Computed values

When tetragonal InAl₄As₄Sb in I-4m2 (at 8 GPa) is calculated with EV93 (remark: doubtful), the absorption index k at 193 nm is 2.772.

We ran GGA-PBEsol on tetragonal Pb₄SnSeTe₄ in I4/mmm and found that its absorption index k at 193 nm is 1.686.

When trigonal AgCoRhF₆ in P312 is calculated with GGA-PBEsol (remark: doubtful: two programs disagree under PBEsol), the absorption index k at 193 nm is 0.990.

We ran GGA-PBEsol on hexagonal RbKNaP in P6₃mc and found that its absorption index k at 193 nm is 0.678.